Computed values

clean monoclinic ZrO$_{2}$(001) surface, surface Zr atom (bonded to 6 O; 0.9 Å below the adsorbate-free surface's top heavy atom) beside reacted acetylacetone (enol) (split into C5H7O2 (on Zr) and H (on O)), adsorbed at a surface density of 0.93 × 10¹⁴ per cm² by r²SCAN+rVV10 (remark: the surface is metastable, as it has a lower form; other products may be lower) → smallest bond length d(Zr–O) 2.05 Å, length of the longest zirconium–oxygen bond 2.25 Å
As2Se3 in C2/m, Ag on As's site, on the 4i site with 6 Se neighbours at a mean 2.68 Å by HSE06 hybrid DFT → minimum Ag–Se interatomic distance in charge state 0 2.64 Å, displacement of Ag from the lattice site in charge state 0 0.12 Å, minimum Ag–Se interatomic distance in charge state -1 2.57 Å, displacement of Ag from the lattice site in charge state -1 0.06 Å, minimum Ag–Se interatomic distance in charge state -2 2.58 Å, displacement of Ag from the lattice site in charge state -2 0.57 Å
β-Ga2O3 in C2/m, Fe on Ga's site next to interstitial Li, charge +1, spin 5/2, on the Ga site with 6 O at a mean 2.00 Å, about C1 symmetry, nucleus: O with 3 Ga at 1.87 to 2.08 Å and 1 Fe at 2.11 Å, 2.11 Å from the atom with the most spin by r²SCAN on HSE06 geometries (remark: in a test radical the isotropic part was over 25% off the all-electron value) → isotropic ¹⁷O HFCC -11.3 MHz, ¹⁷O anisotropic hfi parameter (A∥ − a)/2 -2.98 MHz
C2H6 adsorbed on hydroxylated wurtzite ZnO(0001), with 5.6 bridging OH per nm², coverage 0.92 per nm², intact by ωB97M-V//r²SCAN+rVV10 (remark: not checked against measurements; the slab has an unscreened polarization field) → adsorption energy (negative if bound) -0.35 eV
a-In–Ga–Zn–O with cation ratio In:Ga:Zn = 1:1:4, O atom (bonded to 2 In and 2 Zn; 3.83 Å from the defect) at an O vacancy (charge +2; the missing O was bonded to 1 In, 1 Ga and 2 Zn; nearest metals Zn at 2.1 Å, Zn at 2.3 Å, Ga at 2.3 Å, In at 2.6 Å and Ga at 2.9 Å) by r2SCAN meta-GGA (remark: not checked against measurements; a learned potential made the glass; without the cell's charged background, about 0.2 eV higher per unit of positive charge; with the core hole its sign may differ) → initial-state chemical shift of the O 1s binding energy from its mean in the defect-free film -0.62 eV, O 1s binding energy shift in the initial-state approximation, relative to the same atom without the defect 0.03 eV
4H-SiC, C on the Si site next to a Mg-on-Si substitution (CSi–MgSi), Si_h–Si_k site pair, M(q = +1) = 3 μ_B, M(q = 0) = 2 μ_B by HISS (remark: the spin is unsure; this method missed its lab check) → (+/0) donor level above the valence band 0.51 eV, donor ionization energy (+/0) 3.17 eV
Ti-site Al in amorphous Ti$_{42}$Si$_{8}$N$_{50}$, unweighted average over sites by PBEsol on r²SCAN geometries (remark: not checked against measurements; a learned potential made the glass; only 2 sites gave a value; sites were chosen for an easy hop of the host's atom) → binding energy with an adjacent titanium vacancy, positive when binding is favorable 0.19 eV
wurtzite AlN in P63mc, Hf on Al's site next to Mg on Al's site, charge -1, spin 1/2, about Cs symmetry, nucleus: Al with 4 N at 1.87 to 1.90 Å, 5.27 Å from the atom with the most spin by DD-PBE0 on HSE06 geometries (remark: rough, as it's sensitive to the k-mesh; the isotropic part lacks core polarization) → isotropic ²⁷Al HFCC 20.4 MHz, ²⁷Al dipolar hyperfine coupling b (A$_{∥}$ = a$_{iso}$ + 2b) 0.99 MHz
Ge(C$_{2}$H$_{4}$O$_{2}$)(OH)$_{4}$²⁻ ion in water solution, octahedral, singlet, ligand bound by 2 alcohol O; ligand, in any protonation state: ethylene glycol by ωB97M-V/SMD//B3LYP-D4 with 12 explicit outer waters → net IAO charge on the outer-sphere waters -0.83 e
first transition state in the aqueous cleavage of the Ge-Ge bond of Ge(OH)2F-GeH3 (a cluster model of germanium) by OH⁻, 3 further explicit waters, etchant at 1 mol/L, associative path; at this point: Ge-O forms and 2 H transfers by B3LYP-D4/C-PCM → Ge(central)–Ge(leaving) bond length 2.435 Å, magnitude of the imaginary frequency ν‡ 214 cm-1, d(Ge–O) of the forming bond 2.258 Å, angle θ between the incipient bond and the bond to the leaving group (LG) 89 deg
Pb on N's site in free-standing monolayer h-BN by HSE06 hybrid DFT → charge state with the lowest formation energy at midgap E$_{F}$ 0.00 e, highest stable charge state 1 e, lowest stable charge state -1 e
TiC in #225, added Nb atom, on a Ti site, having kicked out the Ti atom by r2SCAN meta-GGA → q$_{Bader}$(Nb) 1.96 e, local magnetic moment on Nb 0 μ_B, relaxation volume ΔV$_{rel}$ 25.2 Å^3, minimum Nb-C distance 2.15 Å
gas-phase dissociative electron attachment e⁻ + MgCl(NEtMe) → Mg(NEtMe) + Cl⁻ by B2GP-PLYP-D3(BJ)//ωB97X-D3(BJ) (remark: not checked against measurements) → reaction threshold energy from thermochemistry at 0 K 1.30 eV
trimethylsilylated α-cristobalite SiO$_{2}$(101) (2.4 OSiMe3/nm², 2.4 OH/nm²), S atom (in a molecule with no bond to the surface; bonded to 3 O and C) of intact adsorbed MeSO3H, adsorbed at a surface density of 0.61 × 10¹⁴ per cm² by HSE06 ΔSCF on r²SCAN+rVV10 geometries (remark: its lab check passed, but had no case like this; one of several forms of this termination) → S 2p3/2 binding energy (referenced to the vacuum level of the adsorbate-free surface, calibrated to one measured line) 173.92 eV
(100)-oriented t-ZrO$_{2}$ (P42/nmc) between two platinum (110) electrodes shorted together, 8 cation planes thick, polar-phase lattice imposed, pseudocubic Miller indices, fourfold axis in the interface plane along the polar phase's long axis, fcc platinum strained to the film, atomically sharp single-domain model by TASK on r²SCAN+rVV10 geometries (remark: the same calculation in HSE06 missed its lab check; the electrode is strained by up to 5.3%; an electrode reconstructed) → mean of the top- and bottom-electrode barrier heights for electrons 2.29 eV, valence band offset to the electrode Fermi level, averaged over both interfaces 3.00 eV
reaction Co(CH2CHCH2)(CO)3(g) + 1/4 chd(g) → Co(s) + 3/4 C6H6(g) + 3 CO(g) + 5/4 H2(g), chd: 1,3-cyclohexadiene by r²SCAN+rVV10//rev-vdW-DF2 (remark: this method missed its lab check, putting depositions too far uphill) → electronic energy of reaction 2.39 eV, Δ$_{r}$G at 200 °C, p$_{i}$ = 1 bar for every gas -0.33 eV, Δ$_{r}$G at 300 °C, p$_{i}$ = 1 bar for every gas -0.81 eV, Δ$_{r}$G at 400 °C, p$_{i}$ = 1 bar for every gas -1.29 eV
wurtzite-type GaN substituted with calcium on 18.8% of the cation sites and compensating nitrogen vacancies on 6.25% of the nitrogen sites, fully relaxed, single Ga$_{39}$Ca$_{9}$N$_{45}$ SQS by GGA-PBEsol (remark: not checked against measurements; the gap is narrow, which makes responses unsure) → longitudinal wave velocity along the c axis at constant electric displacement 6.73 km s⁻¹
vdW heterobilayer (top layer MgBr$_{2}$, bottom layer HfSe$_{2}$, 0° twist, AbC AbC stacking), stacking order: bottom → top, anions: uppercase, in-plane lattices: strained to match by DFT-LDA (remark: not checked against measurements) → interlayer distance between facing atomic planes 3.044 Å, potential step ΔV (upper minus lower vacuum) 158.7 mV, rigid-layer shear mode frequency 15.7 cm-1, interlayer breathing mode frequency in the rigid-layer approximation 30.8 cm-1
•C≡Si_3 centre near the polar-face 4H-SiC/SiO$_{2}$ interface, 0.8 Å into the 4H-SiC from interface 2, the C face, (000-1), of 4H-SiC against SiO2, total charge +1, reaction: C-F → bare C + F in a nearby bond by HSE06 hybrid DFT (remark: one path at one site in one model; not checked against measurements) → energy of the final state relative to the neutral passivated site alone and a hole at the valence edge of 4H-SiC 3.20 eV
CuCl(110), reaction Cu* + Cl* + CH3SH(g) → Cu(SCH3)* + HCl(g) at a top Cu atom (originally bonded to 3 Cl), 1.60 nm² supercell by rev-vdW-DF2//r²SCAN+rVV10 (remark: not checked against measurements; the whole slab distorted, so it may not be the real surface) → ΔE$_{rxn}$ for the ligand-uptake step -0.48 eV
interstitial fluorine just below the aluminum-terminated (100) surface of NiAl, areal fluorine concentration 1.5 nm⁻², lowest-energy configuration with the atom in the first 2.15 Å below the surface by rev-vdW-DF2 → maximum host-atom displacement Δr$_{max}$ 1.18 Å, host-lattice strain energy 1.36 eV
Mo in #229, random substitution of molybdenum by titanium, 25.0 defects per 100 lattice sites by GGA-PBEsol → minimum interatomic distance r$_{min}$ for Ti-Ti pairs 2.69 Å, d$_{min}$(Ti–Mo) 2.60 Å, minimum interatomic distance r$_{min}$ for Mo-Mo pairs 2.63 Å
bare GaP(110), reaction Bi(CH3)3(g) → Bi(CH3)2* + CH3* (dissociative adsorption; Bi(CH3)2 goes to the P atom and CH3 to the Ga atom) at two bonded surface atoms (bare Ga and bare P), cell area 1.25 nm² by transition-state theory on rev-vdW-DF2//r²SCAN+rVV10 (remark: r2SCAN+rVV10 missed its lab check on barriers) → base-10 logarithm of the forward reaction rate (s⁻¹ per vacant site) for the gaseous reactant at 1 Torr and 400 °C -1.4, base-10 logarithm of the forward reaction rate (s⁻¹ per vacant site) for the gaseous reactant at 1 Torr and 550 °C -0.9, base-10 logarithm of the forward reaction rate (s⁻¹ per vacant site) for the gaseous reactant at 1 Torr and 700 °C -0.6, log10 of the rate constant (s⁻¹) for reaction from the adsorbed state at 400 °C 4.3, log10 of the rate constant (s⁻¹) for reaction from the adsorbed state at 550 °C 5.8, log10 of the rate constant (s⁻¹) for reaction from the adsorbed state at 700 °C 6.7
the reaction SiCl2* → SiCl* + Cl* on Si-terminated Mo3Si(110) precovered with 11.8 O per nm², 1.35 nm² cell by RPBE//rev-vdW-DF2 (remark: the layer has a lower arrangement that the search missed; the saddle has no imaginary mode on a rigid slab; the surface itself rearranges; the layer rearranges into a higher form than its reference, and a lower one may exist; any barrier to entering the layer is left out) → transition-state energy referenced to the vapour-phase reactant -0.41 eV